At the r²SCAN level, GeRh6Ti in P4/mmm shows a ⟨V_Bader⟩(Ti) of 8.8 Å³, a ⟨V_Bader⟩(Rh) of 15.0 Å³ and a ⟨V_Bader⟩(Ge) of 12.2 Å³.

According to r²SCAN, CuLi3S2 in Ibam has a ⟨V_Bader⟩(Li) of 3.6 Å³, a ⟨V_Bader⟩(Cu) of 18.2 Å³ and a ⟨V_Bader⟩(S) of 33.6 Å³.

According to r²SCAN, Sr4Al5Si6 in Cmc21 has a ⟨V_Bader⟩(Sr) of 19.0 Å³, a ⟨V_Bader⟩(Al) of 11.8 Å³ and a ⟨V_Bader⟩(Si) of 35.1 Å³.

According to r²SCAN, Al2Au2YZn in P-3m1 has a ⟨V_Bader⟩(Y) of 15.9 Å³, a ⟨V_Bader⟩(Au) of 31.5 Å³, a ⟨V_Bader⟩(Zn) of 14.4 Å³ and a ⟨V_Bader⟩(Al) of 9.2 Å³.

At the r²SCAN level, HfInZr2 in P4/mmm shows a ⟨V_Bader⟩(Hf) of 21.4 Å³, a ⟨V_Bader⟩(Zr) of 19.5 Å³ and a ⟨V_Bader⟩(In) of 27.7 Å³.

According to r²SCAN, HfVIrAl in F-43m has a ⟨V_Bader⟩(Hf) of 13.1 Å³, a ⟨V_Bader⟩(V) of 12.7 Å³, a ⟨V_Bader⟩(Ir) of 29.2 Å³ and a ⟨V_Bader⟩(Al) of 8.4 Å³.

According to r²SCAN, MoP2 (molybdenum diphosphide) in C2/m has a ⟨V_Bader⟩(Mo) of 12.7 Å³ and a ⟨V_Bader⟩(P) of 15.6 Å³.

At the r2SCAN+U level, CuFO3Ru in P-1 shows a ⟨V_Bader⟩(Cu) of 10.2 Å³, a ⟨V_Bader⟩(Ru) of 10.2 Å³, a ⟨V_Bader⟩(O) of 12.3 Å³ and a ⟨V_Bader⟩(F) of 12.7 Å³.

At the r²SCAN level, FeGeMnV in F-43m shows a ⟨V_Bader⟩(V) of 9.2 Å³, a ⟨V_Bader⟩(Mn) of 11.2 Å³, a ⟨V_Bader⟩(Fe) of 11.7 Å³ and a ⟨V_Bader⟩(Ge) of 13.5 Å³.

According to r2SCAN+rVV10, C13H15NO5S in P-1 has a ⟨V_Bader⟩(C) of 9.3 Å³, a ⟨V_Bader⟩(H) of 6.4 Å³, a ⟨V_Bader⟩(O) of 16.4 Å³, a ⟨V_Bader⟩(N) of 10.6 Å³ and a ⟨V_Bader⟩(S) of 5.6 Å³.

At the r2SCAN+rVV10 level, CsOSe2U in P2_1/m shows a ⟨V_Bader⟩(Cs) of 38.3 Å³, a ⟨V_Bader⟩(U) of 19.5 Å³, a ⟨V_Bader⟩(O) of 18.5 Å³ and a ⟨V_Bader⟩(Se) of 39.0 Å³.

According to r²SCAN, Cl2F4TiTl2 in C2/m has a ⟨V_Bader⟩(Tl) of 29.1 Å³, a ⟨V_Bader⟩(Ti) of 7.0 Å³, a ⟨V_Bader⟩(Cl) of 28.1 Å³ and a ⟨V_Bader⟩(F) of 15.6 Å³.